DFT results

Calculations on ThAlSi2 [P-6m2] with r²SCAN yield a ρ of 5.89 g/cm^3, a cohesive energy E_c of 5.14 eV per atom and an electronic DOS g(E_F) of 0.255 per eV per atom.